Compound, Symmetry, Theory, Magnetization M [μB/atom]
Be₂MgAs₂, "P-3m1, #164", HSE06, 0.00